Simulation summary

1. Th3Pt4 (space group R-3): GGA-PBEsol DOS within ~0.4 eV of E_F 0.661 states/eV per atom
2. BaPd2Cd (space group Pmmn): v2-sregTM DOS within ~0.4 eV of E_F 0.410 states/eV per atom
3. AgCu2In4 (space group Fmm2): GGA-PBEsol DOS within ~0.4 eV of E_F 0.372 states/eV per atom
4. BaMg4GeSi2 (space group P4/mmm), neutral v_Ba, periodic cell with 32 atoms: r²SCAN DOS within ~0.4 eV of E_F 0.217 states/eV per atom
5. Nb, Cr_Nb, 1-in-32 replacement: AM05 DOS within ~0.4 eV of E_F 1.400 states/eV per atom
6. D022 VPd3 (space group I4/mmm), Mo_V, 20% Mo doping: r²SCAN DOS within ~0.4 eV of E_F 0.827 states/eV per atom, spin polarization near the Fermi level 32.98 %, total spin magnetic moment of the cell 5.574 Bohr magnetons, largest single-site spin moment (m_max) 1.599 Bohr magnetons
7. Y2Sc2BiTe3 (space group Cmmm): LDA DOS within ~0.4 eV of E_F 0.589 states/eV per atom, enthalpy of mixing ΔH_mix from the Cmmm end members Sc4BiTe3 and Y4BiTe3 22.03 meV atom⁻¹
8. LaIr2O6 (space group P-31m): r²SCAN DOS within ~0.4 eV of E_F 0.439 states/eV per atom, spin polarization near the Fermi level -41.70 %, largest single-site spin moment (m_max) 0.883 Bohr magnetons
9. Ta8Ag (space group I4/mmm), Cd_Ag, 1-in-5 replacement: GGA-PBEsol DOS within ~0.4 eV of E_F 0.902 states/eV per atom
10. Ti2ZnN MAX phase, C_N, 1-in-8 replacement: HSE DOS within ~0.4 eV of E_F 0.344 states/eV per atom
11. Hf3CrAl3Ge2 (space group P31m): GGA-PBEsol DOS within ~0.4 eV of E_F 0.522 states/eV per atom
12. TiTaB3 (space group Cmcm): optB88-vdW DOS within ~0.4 eV of E_F 0.185 states/eV per atom